| Crystal | Space group | Theory | Work function Φ [eV] |
|---|---|---|---|
| Re2PrSiC (001) | Cmcm, No. 63 | r²SCAN | 2.9 |